Br2 Cl1 In1 Tl1 (P1, triclinic) was studied in PET-OMAD-S (machine-learned potential), where its shear modulus (Hill average) equals 4.95 GPa, its Young's modulus (Hill average) equals 13.62 GPa, its highest zone-centre vibration of the computed cell equals 218.3 cm⁻¹, its energy of mixing from TlInCl3 and TlInBr3 in the R3 structure equals 1.795 meV/atom, its Poisson's ratio (Hill average) equals 0.376 and its longitudinal speed of sound in a polycrystal equals 2.220 km/s.

Ga4 S5 Se1 (Cm, monoclinic) was studied in MACE-MPA-0+D3(BJ) (machine-learned potential), where its shear modulus (Hill average) equals 17.00 GPa, its Young's modulus (Hill average) equals 44.88 GPa, its highest zone-centre vibration of the computed cell equals 363.6 cm⁻¹, its energy of mixing from Ga2S3 and Ga2Se3 in the Cmc21 structure equals 6.666 meV/atom and its Poisson's ratio (Hill average) equals 0.320.

Hg3 Pb1 S2 Te2 (Amm2, orthorhombic) was studied in PET-OMAD-S (machine-learned potential), where its shear modulus (Hill average) equals 13.00 GPa, its Young's modulus (Hill average) equals 35.35 GPa, its Poisson's ratio (Hill average) equals 0.359, its longitudinal speed of sound in a polycrystal equals 2.754 km/s, its transverse speed of sound in a polycrystal equals 1.291 km/s and its elastic Debye temperature equals 139.2 K.

Within PET-OMat-S (machine-learned potential), Co3 Y2 Zn1 (R-3m, rhombohedral) is found to have a shear modulus (Hill average) of 27.10 GPa, a Young's modulus (Hill average) of 74.06 GPa, an elastic constant C11 of 151.4 GPa, an elastic constant C12 of 90.78 GPa, an elastic constant C13 of 67.58 GPa and an elastic constant C33 of 104.8 GPa.

Within rVV10, In2Ga2S3Te (P3m1) is found to have a shear modulus (Hill average) of 15.31 GPa, a Young's modulus (Hill average) of 39.37 GPa, an elastic constant C11 of 71.99 GPa, an elastic constant C12 of 22.77 GPa and an elastic constant C13 of 14.62 GPa.

Within DFT (PBEsol), Cd1 Mg1 O7 V2 (C2, monoclinic) is found to have a shear modulus (Hill average) of 29.38 GPa, a Young's modulus (Hill average) of 79.88 GPa, a highest zone-centre vibration of the computed cell of 919.6 cm⁻¹, an energy of mixing from Cd2V2O7 and Mg2V2O7 in the C2/m structure of 1.727 meV/atom, a Poisson's ratio (Hill average) of 0.359 and a longitudinal speed of sound in a polycrystal of 5.737 km/s.

Ba3 La4 S9 (R3, rhombohedral) was studied in DFT (PBEsol), where its shear modulus (Hill average) equals 17.75 GPa, its Young's modulus (Hill average) equals 47.70 GPa, its elastic constant C11 equals 72.73 GPa, its elastic constant C12 equals 44.90 GPa and its elastic constant C13 equals 34.06 GPa.

Ta2WMoP4 (Amm2) was studied in PET-OMat-S (machine-learned potential), where its shear modulus (Hill average) equals 125.3 GPa, its Young's modulus (Hill average) equals 312.4 GPa, its Poisson's ratio (Hill average) equals 0.247, its longitudinal speed of sound in a polycrystal equals 5.976 km/s, its transverse speed of sound in a polycrystal equals 3.466 km/s and its elastic Debye temperature equals 461.9 K.

Al1 Cu1 La1 Zn2 (Imm2, orthorhombic) was studied in PET-OMat-S (machine-learned potential), where its shear modulus (Hill average) equals 20.08 GPa, its Young's modulus (Hill average) equals 55.01 GPa, its Poisson's ratio (Hill average) equals 0.370, its longitudinal speed of sound in a polycrystal equals 3.966 km/s, its transverse speed of sound in a polycrystal equals 1.801 km/s and its elastic Debye temperature equals 225.3 K.

Within CHGNet 0.3.0 (machine-learned potential), BaSrW2O8 (I-4) is found to have a shear modulus (Hill average) of 17.02 GPa, a Young's modulus (Hill average) of 46.22 GPa, a highest zone-centre vibration of the computed cell of 862.3 cm⁻¹, an energy of mixing from BaWO4 and SrWO4 in the I41/a structure of 6.673 meV/atom, a Poisson's ratio (Hill average) of 0.358 and a longitudinal speed of sound in a polycrystal of 3.556 km/s.

Al6 Ta1 Ti4 W1 (C2/m, monoclinic) was studied in MACE-MPA-0 (machine-learned potential), where its shear modulus (Hill average) equals 62.69 GPa, its Young's modulus (Hill average) equals 165.4 GPa, its highest zone-centre vibration of the computed cell equals 301.7 cm⁻¹, its energy of mixing from Ti2TaAl3 and Ti2WAl3 in the Cmmm structure equals 11.18 meV/atom, its Poisson's ratio (Hill average) equals 0.319 and its longitudinal speed of sound in a polycrystal equals 6.159 km/s.

As3 In5 N2 (I-4m2, tetragonal) was studied in DFT (PBEsol), where its shear modulus (Hill average) equals 29.78 GPa, its Young's modulus (Hill average) equals 79.18 GPa, its elastic constant C11 equals 127.3 GPa, its elastic constant C12 equals 52.71 GPa, its elastic constant C13 equals 63.74 GPa and its elastic constant C33 equals 89.25 GPa.